At the DFT-HSE06 level, NaHg<sub>2</sub>GaS<sub>4</sub> (sodium mercury gallium sulfide) (No. 121) (+2.25% biaxial strain in the (001) plane, other dimensions held) shows a mean nearest-neighbour (NN) spacing of 2.440 Å, a shortest Na nearest-neighbour distance of 2.799 Å and a maximum first-shell Na–neighbour separation r<sub>max</sub> of 2.799 Å.
According to DFT-r2SCAN, La4ZnCdAs8 (I-42m) (+1.5% uniaxial strain along [100], other dimensions held) has a mean nearest-neighbour (NN) spacing of 2.785 Å, a shortest La nearest-neighbour distance of 3.033 Å and a maximum first-shell La–neighbour separation r<sub>max</sub> of 3.480 Å.
According to DFT-PBEsol, CdSiO<sub>3</sub> (No. 148) (on the lattice of ZnSiO3) has a mean nearest-neighbour (NN) spacing of 1.802 Å and an average Cd-site bond length (3 nearest neighbors) of 2.072 Å.
At the DFT-PBEsol level, Mg3Pb3Se5Te (P3m1) (on the lattice of Mg3Hg3Se5Te) shows a mean nearest-neighbour (NN) spacing of 2.624 Å and an average Pb-site bond length (4 nearest neighbors) of 2.857 Å.
At the DFT-HSE06 level, Tl2TeCl4Br2 (I4/mmm) (on the lattice of Cs2TeCl4Br2) shows a mean nearest-neighbour (NN) spacing of 2.868 Å and an average Tl-site bond length (12 nearest neighbors) of 3.857 Å.
At the DFT-PBEsol level, MoGa intermetallic (No. 141) (on the lattice of CrGa) shows a mean nearest-neighbour (NN) spacing of 2.434 Å and an average Mo-site bond length (9 nearest neighbors) of 2.696 Å.
According to DFT-r2SCAN, C11b Ti<sub>2</sub>Pd (+1.5% uniaxial strain along [001], other dimensions held) has a mean nearest-neighbour (NN) spacing of 2.749 Å, a shortest Pd nearest-neighbour distance of 2.749 Å and a maximum first-shell Pd–neighbour separation r<sub>max</sub> of 2.749 Å.
According to DFT-r2SCAN, Hf<sub>2</sub>NbSi<sub>2</sub>Ge (No. 65) (on the lattice of Hf2VSi2Ge) has a mean nearest-neighbour (NN) spacing of 2.624 Å and an average Nb-site bond length (12 nearest neighbors) of 2.834 Å.